{"formula": "4H-SiC", "sg": "P63mc", "case": "Ga on Si's site next to S on C's site, 4H polytype, charge 0, spin 1/2, on the hexagonal site of C and the hexagonal site of Si, about C1 symmetry, nucleus: C with 4 Si at 1.88 to 1.89 Å, 3.56 Å from the atom with the most spin", "xc": "DFT-HSE06", "remark": "may not be the lowest state of this charge; the cell is far too small for this state; sensitive to the k-mesh", "principal ¹³C hyperfine coupling constant of smallest magnitude [MHz]": 33.6, "¹³C hyperfine tensor eigenvalue with the second-largest absolute value [MHz]": 34.0, "principal ¹³C hyperfine coupling constant of largest magnitude [MHz]": 34.3, "core polarisation term of the ¹³C isotropic HFCC [MHz]": 1.13}
{"formula": "cubic diamond (C)", "case": "substitutional Ge dopant neighboring a native C interstitial (Ge_C–Cᵢ), charge -1, spin 1/2, about Cs symmetry, nucleus: C with 4 C at 1.38 to 1.55 Å, 1.38 Å from the atom with the most spin", "xc": "DFT-HSE06", "principal ¹³C hyperfine coupling constant of smallest magnitude [MHz]": -21.9, "¹³C hyperfine tensor eigenvalue with the second-largest absolute value [MHz]": -22.8, "principal ¹³C hyperfine coupling constant of largest magnitude [MHz]": -27.5, "core polarisation term of the ¹³C isotropic HFCC [MHz]": 2.94}